DFT results

crystal, space group, system, theory, remark, net magnetization [μB per atom]
MnFe6, C2/m, "[010] axis strained by +3%, remaining dimensions unchanged", DFT (r2SCAN), not the ground state; doubtful: it relaxed to a cell whose proportions differ from the given one's by over 8%, 2.9
Mn3Cu, Pmmn, -2.25% uniaxial deformation along [001], DFT-PBEsol, doubtful, 0.2
Ti3VCrN5, R3m, +2% equibiaxial strain in (0001), WC, -, 0.2
Ti2Co3Ni2Al3, P4mm, +3% uniaxial deformation along [100], DFT-PBEsol, -, 0.0
Sr3NiO4, Pm-3m, using the Sr3PbO4 cell parameters, hybrid DFT (HSE06), -, 0.2
SrOsFeSe6, P-31m, -, mBEEF, "not the ground state; doubtful: the cells may differ in a second way, such as a distortion that only some of them made, so their differences needn't come from the stated change", 0.3
CrAsS4, -, ultrathin sheet, rev-vdW-DF2, -, 0.3
Pt2Pd3Ni3, Pmmm, -, vdW-DF-cx, -, 0.4